## monoclinic HfO<sub>2</sub>, Y–S complex (Y<sub>Hf</sub>–S<sub>O</sub>), charge -1, on the O site with 3 Hf at 2.04 to 2.14 Å, atom: Y with 6 O at 2.16 to 2.36 Å and 1 S at 2.67 Å, part of the defect
PBEsol ΔSCF on r²SCAN geometries results
remark: such values missed their lab check, which had only other elements
core-level Y 3d binding-energy shift (relative to Y on Hf's site at charge -1): 0.06 eV

## HfZrO4 in Pc, W on Hf's site next to Y on Zr's site, polar orthorhombic phase, Hf and Zr in alternate (001) planes, charge +1, atom: Y with 8 O at 2.21 to 3.00 Å, part of the defect
HSE06 ΔSCF on r²SCAN geometries results
remark: such values missed their lab check, which had only other elements
core-level Y 3d binding-energy shift (relative to Y on Hf's site at charge -1): 0.51 eV